{"formula": "TaLiO3", "sg": "Pnma, orthorhombic", "case": "Ta_{i}", "xc": "r2SCAN with HSE06 band edges", "remark": "From another starting structure this defect rearranged the whole cell, so a lower form exists, its energies are upper limits, and its levels may be wrong", "unpaired electrons (charge +5)": 0.00, "unpaired electrons (charge +3)": 0.00, "unpaired electrons (charge +2)": 1, "unpaired electrons (charge +1)": 0.00}
{"formula": "Sn3O4", "sg": "P42/mbc, tetragonal", "case": "N_{O}, 8h position, fractional coordinates 0.1, 0.62, 0, optimal growth conditions for forming this defect", "xc": "r2SCAN with HSE06 band edges", "remark": "further charges may be stable", "formation energy with Fermi level at valence band top (charge 0) [eV]": 1.90, "formation energy with Fermi level at valence band top (charge -1) [eV]": 2.58}